A (11$\bar{2}$0) slab of ordered Mg$_{0.5}$Cd$_{0.5}$S [R3m, No. 160] (8.1 Å slab) was studied in HSE06 hybrid DFT, where its calculated bandgap equals 3.29 eV.
Within HSE06 hybrid DFT, a (110) slab of Al$_{3}$AgNi$_{2}$ [P4/mmm, No. 123] (4.1 Å slab) is found to have a calculated bandgap of 0.00 eV.
The (110) surface of K2Pd3Se4 [Fmmm] (8.2 Å film) was studied in HSE06 hybrid DFT, where its calculated bandgap equals 0.00 eV.
Within DFT (PBEsol), a (010) slab of Pt$_{3}$CoFe$_{2}$ [Cmmm, No. 65] (11.4 Å slab) is found to have a calculated bandgap of 0.00 eV.
Within DFT (PBEsol), a (010) slab of CuTi$_{4}$Si$_{4}$ [C2/m, No. 12] (3.6 Å slab) is found to have a calculated bandgap of 0.00 eV.
Within r²SCAN+SOC, LaAgPb [P63mc] is found to have a calculated bandgap of 0.00 eV.
A (11$\bar{2}$0) slab of Co$_{3}$Ru [P$\bar{6}$m2, No. 187] (6.4 Å slab) was studied in HSE06 hybrid DFT, where its calculated bandgap equals 0.00 eV.
Within SOGGA, Pd$_{6}$ScSb [P4/mmm, No. 123] is found to have a calculated bandgap of 0.00 eV.
Within HSE12s, AgSr$_{2}$ [I4/mcm, No. 140] is found to have a calculated bandgap of 0.00 eV.
Within HSE06 hybrid DFT, the (001) surface of HfPtGe [Pnma] (7.6 Å film) is found to have a calculated bandgap of 0.00 eV.
Within HSE06 hybrid DFT, Cr$_{2}$TiTe$_{2}$S$_{4}$ [Cm, No. 8] is found to have a calculated bandgap of 0.00 eV.
BaSrO2 [P-6m2] was studied in LAK, where its calculated bandgap equals 3.20 eV.
Within HSE06 hybrid DFT, the (010) surface of InGeTe3 [P21/m] (6.4 Å film) is found to have a calculated bandgap of 0.00 eV.
A (001)-oriented slab of CrW (thickness ≈ 12 Å, Mo substituted for the outermost W) was studied in HSE06 hybrid DFT, where its calculated bandgap equals 0.00 eV.
A (110) slab of BiNiLa [F$\bar{4}$3m, No. 216] (9.4 Å slab) was studied in HSE06 hybrid DFT, where its calculated bandgap equals 0.68 eV.
A (10$\bar{1}$0)-oriented slab of SnPd$_{2}$Sc (slab thickness of about 12 Å, indexed in the ordered cell, Pd atoms nearest the surface replaced with Pt) was studied in HSE06 hybrid DFT, where its calculated bandgap equals 0.00 eV.
Within DFT (PBEsol), a (11$\bar{2}$0) slab of AgLiC$_{2}$ [P$\bar{6}$m2, No. 187] (9.4 Å slab) is found to have a calculated bandgap of 1.36 eV.
A (110) slab of AuRuTa [I4mm, No. 107] (4.7 Å slab) was studied in DFT (PBEsol), where its calculated bandgap equals 0.00 eV.
A (100) slab of IrYSi$_{3}$ [I4mm, No. 107] (6.2 Å slab) was studied in HSE06 hybrid DFT, where its calculated bandgap equals 0.00 eV.
A 2D slab of V$_{2}$PtTe$_{6}$ [C2/m, No. 12] (1 ML) was studied in HSE06+D3(BJ), where its calculated bandgap equals 0.00 eV.
A (110) slab of BeMgSe$_{2}$ [I$\bar{4}$2d, No. 122] (6.0 Å slab) was studied in HSE06 hybrid DFT, where its calculated bandgap equals 3.37 eV.
Within DFT-LDA, Al2B2Sb3As [Cm] is found to have a calculated bandgap of 0.00 eV.
Within HSE06 hybrid DFT, a (100) slab of Sn$_{2}$CdBeAs$_{4}$ [I$\bar{4}$, No. 82] (5.8 Å slab) is found to have a calculated bandgap of 0.95 eV.
Within r2SCAN meta-GGA, the (110) surface of MgMnRhPt [F-43m] (8.6 Å film) is found to have a calculated bandgap of 0.00 eV.